Within r2SCAN, B2O6RbTa (R-3, no. 148) is found to have a magnetic moment per atom of 0.0 μ_B/atom.
BeCs2O4Si (Cm, no. 8) was studied in r2SCAN+rVV10, where its magnetic moment per atom equals 0.0 μ_B/atom.
Within r2SCAN, Li2MnReO6 (R-3) is found to have a magnetic moment per atom of 0.0 μ_B/atom.
Ba4Zn3Ga5 (P-6m2) was studied in r2SCAN, where its magnetic moment per atom equals 0.0 μ_B/atom.
TlLaF4 (I41/amd) was studied in r2SCAN+rVV10, where its magnetic moment per atom equals 0.0 μ_B/atom.
Within r2SCAN, FHOV (Cc, no. 9) is found to have a magnetic moment per atom of 0.0 μ_B/atom.
tetragonal Mn2PtSn was studied in PBE, where its magnetic moment per atom equals 0.0 μ_B/atom.
Within r2SCAN, CaPdSi3 (I4mm, no. 107) is found to have a magnetic moment per atom of 0.0 μ_B/atom.
Within r2SCAN+rVV10, CsSnAs (P-43m) is found to have a magnetic moment per atom of 0.0 μ_B/atom.
Within HSE06, Fe2Cr3O8 (C2/m) is found to have a magnetic moment per atom of 0.2 μ_B/atom.
CoMn2Ni (P4/mmm, no. 123) was studied in r2SCAN, where its magnetic moment per atom equals 2.3 μ_B/atom.
In4K (I4/mmm, no. 139) was studied in r2SCAN, where its magnetic moment per atom equals 0.0 μ_B/atom.
Ag2BeF4 (P-42m, no. 111) was studied in r2SCAN, where its magnetic moment per atom equals 0.0 μ_B/atom.
Within r2SCAN+rVV10, Cr2O4Si (I4_1/amd, no. 141) is found to have a magnetic moment per atom of 0.0 μ_B/atom.
Within PBE, Ca2MnO6Ta (P2_1/c, no. 14) is found to have a magnetic moment per atom of 0.0 μ_B/atom.
Within r2SCAN+rVV10, FLuO (R-3m, no. 166) is found to have a magnetic moment per atom of 0.0 μ_B/atom.